Calculated properties

Crystal, Space group, Case, lab value, Method, Remark, Result
Pt2Pd3Cu, P4/mmm, -, -, PET-OMat-S (machine-learned potential), -, ΔHf -0.07 eV atom⁻¹
PbGeP2O8, C2/c, "neutral Pb-on-P antisite, 48-atom cell", -, DD-r²SCANH, -, calculated energy separation between the highest filled and lowest empty states 3.006 eV; total magnetic moment per cell 1 μB; max. atomic spin moment ms 0.574 μB
Pd2AsSe, "P2_1/c, No. 14", -, -, r²SCAN+rVV10, -, calculated VBM–CBM gap 0.00 eV
MoCo3Al2, P4/mmm, "(101) surface, 10.5 Å film", -, HSE06 hybrid DFT, doubtful: it includes the strain energy of another functional's geometry, surface formation energy 2.99 J/m^2
2H-ScCuO2, P63/mmc, "Mo substituting for Sc, 1 in 8", -, HSE06 hybrid DFT, doubtful: it includes the strain energy of another functional's geometry, substitution energy E_sub 5.37 eV
Ba2LaRh, P4/nmm, "(100) surface, 12.3 Å film", -, HISS+SOC, -, vacuum work function 2.36 eV
alpha-CaB2H8, "Fddd, No. 70", "neutral boron vacancy (VB), 44-atom cell, from the pure elements", -, DFT (PBEsol), -, E_form 2.82 eV
Zn8SeTe7, "P3m1, No. 156", "neutral hydrogen interstitial defect (H_i), 48-atom cell", -, DFT (PBEsol), "doubtful: the moment doesn't fit the electron count, so bands are partly filled on this k-mesh", total magnetic moment per cell 0.521 μB; max. atomic spin moment ms 0.128 μB
VFe2Ga, "Fm-3m, No. 225", -, -, DFT (PBEsol), "doubtful: the k-points may have missed a band edge, or a crossing of bands", calculated energy separation between the highest filled and lowest empty states 0.054 eV
Sn4BiTe5, I4/m, "(110) surface, 7.0 Å film", -, DFT (PBEsol), -, density of states within about 0.2 eV of the Fermi energy 0.407 states/eV per atom
wurtsalt ZnZrN2, "P3m1, No. 156", "(11-20)-oriented surface, 4.9 Å film", -, r²SCAN+rVV10, -, calculated minimum direct band gap 2.091 eV
AuInSn, F-43m, "Ga substituting for In, 1 in 8", -, DFT (PBEsol), -, substitution energy E_sub 0.10 eV
Ca5Zn2Al, "Fmmm, No. 69", "mercury on the zinc site (HgZn), 1 in 8", -, r2SCAN meta-GGA, -, a-axis lattice constant 11.14 Å; lattice constant b 11.15 Å; lattice parameter c 15.45 Å; ⟨dNN⟩ at the dopant site 2.630 Å; volumetric strain based on volume per atom 0.506 %
CuSe2Cl, P21/c, "sheet, 2 layers", "bulk CuSe2Cl (P21/c): optical gap 1.6 eV (single crystal, 298 K, spectral reflectance)", HISS+SOC, -, calculated minimum direct band gap 2.044 eV; hole effective mass (harmonic mean over directions) 0.823 mₑ
TiNbAl6, C2/m, "(010) surface, 3.8 Å film", -, r2SCAN meta-GGA, -, surface formation energy 2.03 J/m^2
CoSb2O3Br2, "P-1, No. 2", "2D slab, 1 layer", -, r²SCAN+rVV10, not the ground state, magnetic moment per atom 0.38 μB/atom